{"formula": "NbMgB4", "sg": "P6/mmm", "xc": "PBEsol", "ΔHf [eV per atom]": -0.5}